In2AlPSb2 [I-4m2] by GGA-PBEsol → elastic constant C33 77.32 GPa, elastic constant C44 33.68 GPa, Poisson's ratio (Hill average) 0.286, Vickers hardness (empirical estimate) 3.984 GPa, longitudinal speed of sound in a polycrystal 4.210 km/s, transverse speed of sound in a polycrystal 2.304 km/s
LiZnPO4 [I-4] by GGA-PBEsol → lowest optical phonon at the zone centre (negative if imaginary) 167.8 cm⁻¹, mean electronic relative permittivity 2.734, mean lattice thermal conductivity at 300 K 10.11 W/(m K), lattice thermal conductivity across the c axis at 300 K 9.332 W/(m K), lattice thermal conductivity along the c axis at 300 K 11.67 W/(m K), mean lattice thermal conductivity at 300 K with a single isotope of each element 10.33 W/(m K)
Na2LiRhCl6 [R3], under uniaxial strain of +1.6% in the [0001] direction by vdW-DF → energy relative to the unstrained cell 0.447 meV/atom, uniaxial stress, positive in tension 0.361 GPa
Al2PSbO8 [Cmmm] by TASK → computed smallest direct gap 3.479 eV